Calculated properties

4H-SiC in P63mc, B on C's site next to interstitial F, 4H polytype, charge -1, spin 1/2, on the quasi-cubic site of C, about Cs symmetry, nucleus: Si with 3 C at 1.87 to 1.90 Å and 1 B at 1.91 Å, 1.91 Å from the atom with the most spin | HSE06 hybrid DFT (remark: this charge is never the stable one; the isotropic part lacks core polarization) | isotropic hyperfine interaction with the ²⁹Si nucleus: -19.7 MHz | ²⁹Si anisotropic hyperfine parameter b (with A∥ = a + 2b): -8.23 MHz
diamond cubic Si in Fd-3m, interstitial Cl, charge 0, spin 1/2, about C2 symmetry, nucleus: Si with 4 Si at 2.33 to 2.36 Å, 5.51 Å from the atom with the most spin, mean of 4 alike | PBEsol on HSE06 geometries (remark: the cell is far too small for this state; sensitive to the k-mesh; the isotropic part lacks core polarization) | isotropic hyperfine interaction with the ²⁹Si nucleus: -13.5 MHz | ²⁹Si anisotropic hyperfine parameter b (with A∥ = a + 2b): -0.41 MHz